Simulation summary

Within r2SCAN, Si_3≡Si• + S near the HfO$_{2}$/Si(001) interface (0.6 Å into the Si from interface 1, the upper (001) face of Si against HfO2) (remark: one site in one model; the site was built around H, so may be tight; a lower structure may be missing; the passivant also bonds to other atoms; the defect moves or rebonds away from this site; not checked against measurements) is found to have a passivation reaction energy (negative if exothermic) exchanging atoms with orthorhombic S8 (Fermi level at mid-gap of Si) of -1.21 eV and an energy of passivation by H$_{2}$S with release of H$_{2}$ (exothermic if negative), Fermi level at mid-gap of silicon of -0.93 eV.